First-principles data

LAK on r²SCAN geometries predicts that an O atom (bonded to 1 In and 2 Zn; to 1 In and 3 Zn without the defect; 2.99 Å from the defect) at interstitial H (charge -1; as H on metal; nearest metals Zn at 1.6 Å, Zn at 1.6 Å, Zn at 2.6 Å, Zn at 2.7 Å and Zn at 2.9 Å) in amorphous indium zinc oxide with an atomic In:Zn ratio of 1:5 (remark: such values missed their lab check; a learned potential made the glass; the structure isn't a minimum in HSE06; usually not the lowest form at this charge; includes a lasting rearrangement of the glass) has a C_Q(¹⁷O) of -2.83 MHz.
HSE06 predicts that an O vacancy near the interface of nitrided SiO2 on Si0.75Ge0.25(110) strained to Si (d = 3.4 Å from interface 1 into a-SiO₂, local coordination 2 × Si) (remark: one site in one model; one charge is only metastable; this method missed its lab check) has a (+2/0) charge transition level above the a-SiO₂ VBM of 2.84 eV, a conduction band minimum of amorphous SiO₂ minus the (+2/0) charge transition level of 4.63 eV, a trap energy E_T − E_V for the +1/0 transition, with respect to the Si₀.₇₅Ge₀.₂₅ valence band of -1.74 eV, a CTL (+1/0) depth below the Si₀.₇₅Ge₀.₂₅ CBM of 2.64 eV, a (+1/0) charge transition level above the a-SiO₂ VBM of 2.07 eV and a conduction band minimum of amorphous SiO₂ minus the (+1/0) charge transition level of 5.40 eV.
LAK on r²SCAN geometries predicts that an In atom (bonded to 5 O; 2.95 Å from the defect) at interstitial H (charge +1; as a hydroxyl; nearest metals Ga at 2.3 Å, Ga at 2.4 Å, In at 2.8 Å, Ga at 2.9 Å and In at 3.0 Å) in amorphous In-Ga-Zn oxide (In:Ga:Zn = 1:2:1) (remark: such values missed their lab check, which had only other elements; a learned potential made the glass; includes a lasting rearrangement of the glass) has a ¹¹⁵In nuclear quadrupole coupling constant (C_Q) of -249 MHz.
r2SCAN predicts that Cl on the Ir site at the coincidence interface between IrAl(110) and O-terminated α-quartz SiO<sub>2</sub>(0001) (area per solute 1.27 nm², supercell with 10:6 surface cells, rotation angle 0°, in-plane strains in SiO<sub>2</sub> of 1.4% and -0.6%) (remark: not checked against measurements; an idealized interface, with no sites tried inside the SiO2; the partner has distorted; the host has moments that may be an artifact; the fracture surfaces are metastable; a lower, rearranged form isn't counted; the conductor would break within itself first; the bare oxygen-rich face may have a lower form) has a free-surface segregation energy from a substitutional site in bulk IrAl (negative if bound), solute on the IrAl fracture surface of -7.58 eV.
PBEsol ΔSCF on r²SCAN+rVV10 geometries predicts that a C atom (bonded to 3 H and Pt; C-Pt 2.07 Å) of adsorbed Pt(MeCp)Me3 (with a ligand detached from its metal) on clean AlN(101̄0) (surface coverage 1.08 nm⁻²) (remark: not checked against measurements; partly dissociated, with a bond stretched by over 18%) has a core-level C 1s binding-energy shift (relative to C bonded to 3 H and Pt in gaseous Pt(MeCp)Me3) of 0.58 eV.
r2SCAN predicts that an H atom (neighbours Ga at 1.69 Å (which has 4 O), In at 1.91 Å (5 O); nearest O at 2.41 and 2.56 Å) at interstitial H (charge -1; as H on metal; nearest metals Ga at 1.7 Å, In at 1.9 Å, Ga at 3.1 Å, Ga at 3.2 Å and In at 3.2 Å) in amorphous In-Ga oxide (In:Ga = 1:2) (remark: such values missed their lab check, which had only other elements; a learned potential made the glass; usually not the lowest form at this charge; includes a lasting rearrangement of the glass) has a C_Q(²H) of 0.078 MHz and an electric field gradient asymmetry parameter of 0.14.
G0W0@ωB97X-D3(BJ)//ωB97X-D3(BJ) gives gaseous SiMe3(NEt2) (name: (diethylamino)trimethylsilane) a binding energy of the occupied level numbered 13 from the HOMO, degenerate sets counted once of 16.9 eV and a binding energy of the occupied level numbered 14 from the HOMO, degenerate sets counted once of 19.2 eV.
HSE06 on r²SCAN geometries gives an O atom (bonded to 1 In and 2 Ga; 3.27 Å from the defect) at an O vacancy with one H 2.6 Å away (charge -1; as H on metal; the missing O was bonded to 3 In; the metals nearest to the vacant site are In at 1.5 Å, In at 2.0 Å, In at 2.3 Å, Ga at 3.1 Å and Zn at 3.2 Å) in amorphous In-Ga-Zn oxide (In:Ga:Zn = 2:3:1) (remark: such values missed their lab check; a learned potential made the glass; metals trap two of the electrons, and in HSE06 such forms are almost never as stable as charge +1) a C_Q(¹⁷O) of 4.79 MHz.
optB88-vdW on rev-vdW-DF2 geometries gives an ordered monolayer of the carboxylic acid C7H5F9O2 (R-COOH → RCOO* + ½ H2, R = 1H,1H,2H,2H-perfluorohexyl) on bare Co(0001) surface (surface density 2.72 molecules per nm², 1 in each cell) (remark: not checked against measurements; uncertain by about 0.2 μB) an adsorbate-induced shift in the spin moment of the FM slab of -0.1 μB per molecule.
PBEsol gives the band of the bend of OH bonded to Ga (mixed with the bend of OH bonded to two Zn; the lower in wavenumber of 2 such; one mode per cell) at the reacting site before the step O-H* + O-AlCl2* → (O)2AlCl* + HCl (earlier: AlCl3 monomer binds at O-H and loses Cl as HCl) on amorphous InGaZnO₄ with 6.9 OH/nm² (cell area 1.2 nm²) (remark: not checked against measurements; one small patch, and a learned potential made the glass; other bonds also changed, which the equation doesn't show) an infrared intensity per cell for polarization perpendicular to the surface of 12 km/mol.
PBEsol on HSE06 geometries gives Si on Al's site next to Si on Al's site in alpha-Al2O3 (R-3c) (charge -1, spin 1/2, about C3 symmetry, nucleus: Si with 3 O at 1.79 Å and 1 Si at 2.15 Å, part of the defect and with the most spin) (remark: this charge is never the stable one) a net unpaired spin inside the atomic Voronoi polyhedron of 0.478 electrons.
rev-vdW-DF2 gives solid C12H27S3Sb (SMILES CC(C)(C)[S][Sb]([S]C(C)(C)C)[S]C(C)(C)C) (molecular crystal, space group P63, 2 formula units per primitive cell, an ordered model of a disordered crystal) (remark: this method missed its lab check on differences between like compounds; probably too high, as the crystal has no thermal expansion or disorder) a Δ_subS at 298 K and 1 bar of 245 J/(mol K).
optB88-vdW on rev-vdW-DF2 geometries predicts that an ordered monolayer of the alcohol C18H38O (R-OH → RO* + ½ H2, R = octadecyl) on bare Pt(111) surface (remark: this kind of calculation missed its lab check) has an optimal packing density among 3.75, 4.28 and 5 (lowest energy per molecule) of 3.75 molecules/nm².
optB88-vdW//rev-vdW-DF2 gives the dissociation of SiOC(CH₃)(CHC(CH₃)(O))* into acac* and Si* on Ir(100) (acac: acetylacetonate) (remark: the same calculation in rev-vdW-DF2 missed its lab check; the barrier may be too low, as DFT didn't follow the whole path) an activation energy (E_a) relative to the adsorbed reactant state of 0.46 eV.
r²SCAN+rVV10 predicts that the band of the symmetric Si-C stretch of CH3 bonded to Si (one mode per cell) at the reacting site after the step SiMe3(NMe2) → SiMe3* + NMe2* on bare InAs(110) (cell area 1.6 nm²) (remark: the product may have lower forms) has a mean length of the bonds involved in the stretch of 1.868 Å and a longitudinal interatomic force constant (Cartesian IFC) of the bond of 14.4 eV/Å².
r²SCAN ΔSCF on r²SCAN+rVV10 geometries predicts that an O atom (in C10H26MoN3O; bonded to H and Mo; accepting 2 H bonds from O, donating an H bond to O) of the adsorbed product of the step O-Mo(NtBu)2(NMe2)* + H2O → O-Mo(NtBu)(NHtBu)(NMe2)(OH)* (earlier: Mo(NtBu)2(NMe2)2 binds at O-H and loses NMe2 as HNMe2) on α-cristobalite SiO₂(101) with 4.9 Q³ silanols/nm² (surface coverage 0.61 nm⁻²) (remark: not checked against measurements; the product may have lower forms) has an O 1s chemical shift referenced to the oxygen atom bonded to 2 H in the free H₂O molecule of -3.47 eV, an initial-state contribution to the oxygen 1s chemical shift from oxygen with 2 bonded hydrogen neighbours in H₂O vapour of -0.29 eV and an O 1s BE shift due to final-state effects, referenced to O with 2 bonded H neighbors in H₂O vapor of -3.18 eV.
r2SCAN predicts that an additional iridium atom in the amorphous GeSe₂ matrix (q = 0, average of the lowest-energy sites of the cells) (remark: this method missed its lab check; a learned potential made the glass; the guest binds to a flaw of the glass in some cells) has a d_NN of Ir of 2.38 Å.
HSE06 ΔSCF on r²SCAN geometries predicts that Hf-site Sc paired with O-site F in HfZrO₄ (Pc) (polar orthorhombic phase, Hf and Zr in alternate (001) planes, charge 0, on the O site with 2 Hf at 2.04 to 2.13 Å and 1 Zr at 2.17 Å, atom: Hf with 6 O at 2.02 to 2.23 Å and 1 F at 2.25 Å, 2.3 Å from the defect) (remark: such values missed their lab check, which had only other elements; the frozen core may make Hf's shifts 10 to 20% too large) has a change in hafnium 4f binding energy from its perfect-crystal value of 0.21 eV.
DD-PBE0 on HSE06 geometries gives Hf-site Sc paired with Hf-site Sc in monoclinic HfO₂ (P2₁/c) (defect charge -1, electron spin 1/2, point symmetry ~C1) (remark: this charge is never the stable one) a total net spin on hafnium atoms of -0.01 electrons, a total net spin on oxygen atoms of 1.03 electrons and a total net spin on scandium atoms of -0.02 electrons.
rev-vdW-DF2//r²SCAN+rVV10 predicts that the reaction O(surface) + Br2(g) → 2 Br(surface) + 1/2 O2(g) on previously adsorbate-free (110) face of rutile-structure SnO₂ in which 2 bromine atoms take the place of each of 4.7 oxygen atoms per nm² (1.29 nm² surface cell) (remark: not checked against measurements; sensitive to the slab's thickness) has a mean reaction energy between zero coverage and this coverage of 0.17 eV.
r²SCAN+rVV10 predicts that a single In adatom on TiN(111), with a full layer of O in the places of the next N (remark: this method missed its lab check on metal adatoms; an idealized termination) has an E_ads (vs. isolated atom, negative = bound) of -2.765 eV.
transition-state theory on HSE06-D3(BJ)//r²SCAN+rVV10 with a ωB97M-V cluster correction predicts that the etch step (*C)2(*CF)CF + HF(g) → (*C)2CF2 + *CHF (HF breaking the C-C dimer bond) on diamond(100)-(2×1), with one F on each dimer atom (1.01 nm² cell) (remark: r2SCAN+rVV10 missed its lab check on barriers) has a log10 reaction rate (s⁻¹ per free site, from gas, 1 Torr, 25 °C) of -110.9, a log10 reaction rate (s⁻¹ per free site, from gas, 1 Torr, 250 °C) of -62.2 and a log10 reaction rate (s⁻¹ per free site, from gas, 1 Torr, 600 °C) of -36.3.
PW6B95-D3(BJ)//ωB97X-D3(BJ) predicts that the product-side complex on the gas-phase ligand-exchange pathway from GaF₃ + SnCl₄ to GaClF₂ + SnCl₃F (spin multiplicity 1) (remark: not checked against measurements) has a 298 K enthalpy referenced to the isolated reactants of -104.4 kJ/mol.
transition-state theory on HSE06-D3(BJ)//r²SCAN+rVV10 gives the reaction SiH3CH3(g) + H* → SiH2CH3* + H2(g) (exchange with a surface group; the two bonds swap partners) at a surface Ge atom on H-covered Ge(110) (1.36 nm² surface cell) (remark: not checked against measurements) a base-10 logarithm of the per-site rate (s⁻¹, per free site) of barrier crossing from the gas at 1 Torr and 300 °C of -14.9, a base-10 logarithm of the per-site rate (s⁻¹, per free site) of barrier crossing from the gas at 1 Torr and 400 °C of -12.3, a base-10 logarithm of the per-site rate (s⁻¹, per free site) of barrier crossing from the gas at 1 Torr and 500 °C of -10.3, a log10 of the rate constant in s⁻¹ from the adsorbed state at 300 °C of -7.1, a log10 of the rate constant in s⁻¹ from the adsorbed state at 400 °C of -4.2 and a log10 of the rate constant in s⁻¹ from the adsorbed state at 500 °C of -2.1.
PBEsol on HSE06 geometries gives an O monovacancy paired with Zn-site Cu in wurtzite ZnO (charge 0, spin 1/2, about Cs symmetry, nucleus: Zn with 3 O at 2.01 Å, 3.03 Å from the atom with the most spin, mean of 2 alike) (remark: this charge is never the stable one; not a gapped ground state in this method) a C_Q(⁶⁷Zn) of 9.04 MHz and a net unpaired spin inside the atomic Voronoi polyhedron of 0.040 electrons.
HSE06//r²SCAN+rVV10 gives the removal of one surface atom as CH4(g) on 4H-SiC(0001̄):H (one H per top C atom) following adsorption of 2.0 H per square nanometre (0.98 nm² surface cell) (remark: not checked against measurements; a rebuilt layer, which a real surface needn't reach; an upper bound; on the hexagonally stacked one of this polytype's two terraces) a lowest removal energy found among the sites, with any ligands supplied by the surface of 2.51 eV.
rev-vdW-DF2 gives the reaction CH2CHCHCH2* → CH2CHCHCH* + H* on Si-terminated hexagonal MoSi2(10-11) (remark: this method missed its lab check) an activation energy (E_a) relative to the adsorbed reactant state of 0.60 eV and a TS energy vs. gas-phase reactant of -0.96 eV.
PBE0-D3(BJ)/SMD//B3LYP-D4 predicts that the aqueous oxidation of the Ge-Ge bond of GeH-Ge at a corner of a ten-atom cage cut from germanium and capped with H, as on a (111) face (a cluster model of germanium) by H2O2 (oxidation in a single elementary step, 1 molar etchant, 3 more waters included explicitly) (remark: this method missed its lab check; the change with temperature is unreliable; B3LYP-D4 and ωB97M-V disagree, so the saddle may be misplaced; ωB97M-V's barriers for Ge and SiGe are far above those from measured etch rates) has a lg(k/s⁻¹) per bond from Eyring theory at 80 °C and c(etchant) = 1 mol/L of -10.7.
r²SCAN+rVV10 gives the reaction Mg* + 2 HCl(g) + en(g) → Mg vacancy holding 2 H + MgCl2(en)(g) (en = ethylenediamine) at a top Mg atom (originally bonded to 5 O) on clean MgO(100) (1.41 nm² surface cell) (remark: not checked against measurements) an overall reaction energy per removed atom of -1.26 eV.
rev-vdW-DF2 predicts that NH3 adsorbed on Ru(0001) precovered with 3.1 Me-amd per nm² (1.59 nm² cell, Me-amd: N,N'-dimethylacetamidinate) has a sum of net atomic Bader charges over the adsorbate of 0.11 e, a Δφ on adsorption of -0.23 eV and a largest harmonic frequency of the adsorbed species of 3492 1/cm.
harmonic transition-state theory on rev-vdW-DF2 predicts that scission of surface-bound SiH₃N(CH₃)₂ into surface-bound N(CH₃)₂ and SiH₃ on Mo(111) (remark: this method missed its lab check on barriers; it probably has a faster way to split; no saddle was found on the path) has a log10(k_f/s⁻¹) at 200 °C of 10.4, a log10(k_f/s⁻¹) at 300 °C of 10.9, a log10(k_f/s⁻¹) at 400 °C of 11.2, a lg(k_rev/s⁻¹) at 300 °C, site-normalised, unit coverages of -1.7 and a log10 of the reaction probability per incident gas molecule at 300 °C of 0.0.
r2SCAN gives a Zn atom (neighbours O at 1.96, 1.98, 2.14 and 2.37 Å; H at 1.61 Å; nearest metal Ga at 2.65 Å; 1.61 Å from the defect) at an O vacancy holding one H (charge -1; as H on metal; the missing O was bonded to 2 In, 1 Ga and 1 Zn; nearest metals In at 1.8 Å, In at 2.2 Å, Ga at 2.4 Å, Zn at 2.8 Å and Zn at 3.4 Å) in amorphous In-Ga-Zn oxide (In:Ga:Zn = 2:1:3) (remark: such values missed their lab check; a learned potential made the glass; it may ionize in a larger cell; metals trap two of the electrons, and in HSE06 such forms are almost never as stable as charge +1; includes a lasting rearrangement of the glass) a ⁶⁷Zn C_Q of 34.1 MHz and an electric field gradient asymmetry parameter of 0.14.